Calculated properties

| crystal | space group | functional | mass per unit volume [g/cm3] | formation energy with respect to competing phases [meV per atom] | crystal binding energy relative to isolated atoms [eV/atom] | density of states at the Fermi level [per eV per atom] |
|---|---|---|---|---|---|---|
| Pt4Be3 | I41/amd | r²SCAN | 15.63 | -1 | 5.60 | 0.24 |